Simulation summary

amorphous SiO₂ with 4.1 OH per nm² plus the O-MoOCl₃* groups left by O-H* + MoOCl₄ → O-MoOCl₃* + HCl, H2 adsorbed, 1.45 nm² cell
functional: transition-state theory on rev-vdW-DF2//r²SCAN+rVV10
remark: not checked against measurements; one patch of a glass that a learned potential made; the slab has a lower form
base-10 logarithm of the rate constant for desorption of the intact molecule in s⁻¹ at 150 °C: 12.1
base-10 logarithm of the rate constant for desorption of the intact molecule in s⁻¹ at 250 °C: 11.9
base-10 logarithm of the rate constant for desorption of the intact molecule in s⁻¹ at 350 °C: 11.8
base-10 logarithm of the rate constant for desorption of the intact molecule in s⁻¹ at 450 °C: 11.7

clean W(110) surface, tetrakis(dimethylamido)hafnium adsorbed on a full inhibitor layer of methanethiol (bound by MeSH → CH3S* + ½ H2; 8.1 per nm²), 1.48 nm² cell
functional: transition-state theory on rev-vdW-DF2//r²SCAN+rVV10
remark: not checked against measurements; with estimated vibrations
base-10 logarithm of the rate constant for desorption of the intact molecule in s⁻¹ at 150 °C: 12.8